Calculated properties

1. In3PAsSb (space group Imm2, No. 44), (100) face, slab thickness = 4.4 Å: DFT-PBEsol electron affinity 3.81 eV
2. ZrTiO4 (space group Pmma), (100) surface, 9.7 Å film: DFT (LDA) electron affinity 4.62 eV
3. In2AlPSb2 (space group P3m1, No. 156), (11-20) face, slab thickness = 8.7 Å: DFT-PBE electron affinity 3.95 eV
4. MnP2SnS6 (space group C2, No. 5), sheet, 2-layer slab: DFT (LDA) electron affinity 4.74 eV
5. SnSeS (space group Imma, No. 74), (110) face, slab thickness = 5.4 Å: DFT-PBE electron affinity 4.80 eV
6. A-type Lu2O3, (0001) face, slab thickness = 5.8 Å: DFT-PBE electron affinity 3.01 eV [measured: Lu2O3 (Ia-3): electron affinity 2 eV]
7. rutile ZnF2 (space group P42/mnm), (001) surface, 6.3 Å film: DFT (r2SCAN) electron affinity 3.79 eV
8. alpha-HfNBr, sheet, 2-layer slab: DFT-PBE electron affinity 3.97 eV
9. BiSbTe3 (space group P2/m), sheet, 2 layers: hybrid DFT (HSE06) electron affinity 4.25 eV
10. ordered GaSe0.5S0.5 (space group P3m1, No. 156), sheet, 3-layer slab: DFT (LDA) (remark: doubtful) electron affinity 4.66 eV
11. GaIn2PAs2 (space group I-4m2), (100) surface, 4.2 Å film: revPBE+D3 electron affinity 3.69 eV
12. CaAl2Si2-type BaCd2As2, (10-11) face, slab thickness = 10.6 Å: DFT-PBE electron affinity 3.15 eV
13. ordered SnSe0.5S1.5, neutral V_S in a sheet, 36-atom host supercell: DFT-PBEsol (remark: doubtful) electron affinity 5.33 eV
14. ferroelectric LiTaO3 (space group R3c, No. 161), (11-20) face, slab thickness = 5.1 Å: PBE0@PBE electron affinity 1.51 eV
15. In4AlP4As (space group R3m, No. 160), (11-20) face, slab thickness = 6.2 Å: DFT-PBE electron affinity 4.75 eV
16. InAlSb2 (space group R3m), (11-20) surface, 4.5 Å film: DFT-PBE electron affinity 3.77 eV
17. CdHgSTe (space group P3m1, No. 156), (11-20) face, slab thickness = 4.4 Å: hybrid DFT (HSE06) electron affinity 3.41 eV
18. CdHgSeTe (space group R3m, No. 160), (11-20) face, slab thickness = 4.5 Å: hybrid DFT (HSE06) electron affinity 3.56 eV
19. 6H-ZnS, (10-10) face, slab thickness = 10.9 Å: DFT (LDA) electron affinity 4.15 eV [measured: ZnS (phase not stated): electron affinity 3.9 eV (300 K)]
20. TiO2 (space group Pnma, No. 62), (010) face, slab thickness = 9.4 Å: DFT-PBE electron affinity 4.39 eV [measured: TiO2 (phase not stated): electron affinity 3.9 eV]
21. ZnO (space group F-43m), (110) surface, 9.7 Å film: DFT (LDA) electron affinity 5.13 eV [measured: ZnO (phase not stated): electron affinity 4.1 eV (from conduction band level)]
22. antifluorite K2PtCl6 (space group Fm-3m, No. 225), (111) face, slab thickness = 17.3 Å: HSE06@PBE electron affinity 4.55 eV
23. monoclinic InGaO3 (space group C2/m, No. 12), (100) face, slab thickness = 19.0 Å: DFT-PBEsol electron affinity 4.97 eV
24. MgGeBr6, Fe_Ge in a sheet, 1 in every 4 substituted: DFT-PBE electron affinity 6.17 eV
25. MgSe, (11-20) film, about 8 Å thick, with S for the outermost Se: DFT (r2SCAN) electron affinity 2.86 eV
26. hexagonal La2O3 (space group P-3m1), (0001) surface, 6.0 Å film: DFT-PBEsol electron affinity 1.72 eV [measured: La2O3 (P-3m1): electron affinity 1.9 eV]
27. Al2S3 (space group R-3c, No. 167), (0001) face, slab thickness = 8.2 Å: optB86b-vdW electron affinity 4.73 eV
28. wurtzite ZnSe (space group P63mc, No. 186), (10-10) face, slab thickness = 10.3 Å: DFT-PBEsol electron affinity 3.95 eV [measured: ZnSe (F-43m): electron affinity 3.9 eV]
29. In3GaP4 (space group Cm), (010) surface, 10.2 Å film: PBE+D3 electron affinity 4.14 eV
30. Sb2O3 (space group Pccn, No. 56), (001) face, slab thickness = 8.1 Å: DFT-PBEsol electron affinity 3.66 eV
31. InTaO4, (001) film, ~8 Å thick, outermost O replaced by Te: revTPSS electron affinity 4.54 eV
32. chalcopyrite MgGeP2, (110) face, slab thickness = 4.1 Å: HSE06@PBE electron affinity 4.00 eV